Calculated properties

compound & system & functional & remark & result \\
\hline
amorphous In-Ga-Zn oxide (In:Ga:Zn = 2:3:1) & O atom (bonded to 2 Ga and 1 Zn; 2.74 Å from the defect) at an O vacancy with one H 3.0 Å away (charge -1; as H on metal; the missing O was bonded to 2 Ga and 1 Zn; the metals nearest to the vacant site are Zn at 1.8 Å, In at 2.0 Å, In at 2.5 Å, Ga at 3.3 Å and Ga at 3.5 Å) & r2SCAN & such values missed their lab check; a learned potential made the glass; metals trap two of the electrons, and in HSE06 such forms are almost never as stable as charge +1; includes a lasting rearrangement of the glass & oxygen-17 quadrupolar coupling C_Q 4.71 MHz; quadrupole asymmetry parameter η 0.70 \\
underdense amorphous InGaZnO$_{4}$ of density 4.75 g/cm³ & O atom (bonded to 2 In and 1 Ga; 3.37 Å from the defect) at an O vacancy with one H 3.0 Å away (charge -1; as H on metal; the missing O was bonded to 2 In and 1 Zn; the metals nearest to the vacant site are In at 1.4 Å, In at 2.4 Å, Zn at 2.6 Å, Ga at 3.1 Å and In at 3.7 Å) & HSE06 on r²SCAN geometries & such values missed their lab check; a learned potential made the glass; metals trap two of the electrons, and in HSE06 such forms are almost never as stable as charge +1 & oxygen-17 quadrupolar coupling C_Q 5.30 MHz \\